Calculated properties

PET-MAD-S 1.6 (machine-learned potential) run on ordered Mg0.25Cd0.75O (010) surface in #38, 4.3 Å slab (remark: doubtful: this method may have relaxed the cell to another structure than the given one) finished: surface energy = 2.09 J/m2
MACE-MPA-0 (machine-learned potential) run on FeCoNi intermetallic in #12 finished: volume = 11.3 Å³/atom
r2SCAN run on HfZrSe2Te2 in P2/m, sheet, 1 layer finished: density of states within about 0.2 eV of the Fermi level = 0.108 states/eV per atom
LDA run on vanadium titanium oxide (VTiO4) in #65 finished: net moment = 0.17 μB/atom
PET-OMat-S (machine-learned potential) run on TaV4Cr in F-43m, neutral H interstitial, 24-atom cell, from the pure elements finished: defect formation energy = -0.15 eV
SCAN run on In3Al2GaP3As3 in #8 finished: calculated band gap = 0.91 eV
mBJ run on Zr3SiO8 in #65, substitutional antimony impurity at the zirconium site (SbZr) (site 2 of 2), 1 out of 6 (remark: doubtful) finished: net spin moment of the cell = 0.333 μB, largest spin moment on one atom = 0.093 μB
PBEsol run on In, (001) film, about 11 Å thick finished: work function = 4.11 eV
PBEsol run on In6Al intermetallic, (100)-oriented film, ~12 Å thick, outermost In replaced by Sn finished: work function = 3.88 eV
GFN1-xTB (tight binding) run on ordered W0.75Mo0.25Se1.75Te0.25 in #8 finished: calculated widest gap near the Fermi level = 1.010 eV, calculated gap between filled and empty levels = 1.010 eV
PBE run on ordered W0.5Mo0.5C in #164 finished: density of states within about 0.4 eV of the Fermi level = 0.324 states/eV per atom
SCAN run on ZrSSe in #156, atomically thin sheet, 1-layer (remark: doubtful) finished: ionization energy = 6.09 eV
PBEsol run on Cr3Si-type V3Au (remark: doubtful) finished: density of states within about 0.4 eV of the Fermi level = 1.391 states/eV per atom
PBE+D3(BJ) run on ordered Sn0.5Ge0.5S2 in #156 finished: elastic constant C13 = 12.45 GPa, elastic constant C33 = 32.24 GPa, elastic constant C44 = 11.91 GPa, Poisson's ratio (Hill average) = 0.232
PBE+D3(BJ) run on InSbTe3 in #160, atomically thin sheet, 1-layer finished: energy of formation = -0.10 eV/atom
PBE+D3(BJ) run on Bi3SbSe3Te3 in #6 finished: mean spacing of the layers = 9.904 Å
MACE-MPA-0 (machine-learned potential) run on NbWCo4 in F-43m, neutral W-on-Co antisite, 24-atom cell, from the pure elements finished: defect formation energy = 0.76 eV
PBE0 run on CeAgZnAs2 in P3m1, neutral Ag-on-As antisite (4-fold site), 30-atom cell finished: calculated widest gap near the Fermi level = 0.806 eV, calculated gap between filled and empty levels = 0.806 eV, net spin moment of the cell = 6 μB, largest spin moment on one atom = 0.987 μB
optB88-vdW run on GeSb2Se4 in #160 (remark: doubtful) finished: calculated smallest direct gap = 0.469 eV
PBEsol run on hafnium zirconium tin oxide (Hf2ZrSnO8) in #47 finished: bulk modulus = 214 GPa
r2SCAN run on beta-TaNO in #14, substitutional fluorine impurity at the oxygen site (FO), 1 out of 8 finished: substitution energy = 0.71 eV
HSE06@PBE run on orthorhombic SiS2, substitutional phosphorus impurity at the sulfur site (PS), 1 out of 24 finished: calculated gap between filled and empty levels = 1.767 eV, net spin moment of the cell = 1 μB, largest spin moment on one atom = 0.265 μB
LDA run on ScGe2SbSe5 in P3m1 (remark: doubtful: it includes the strain energy of another functional's geometry) finished: energy of formation = -0.63 eV/atom
r2SCAN run on Sn2GeS2Se4, atomically thin sheet (remark: doubtful) finished: ionization energy = 6.11 eV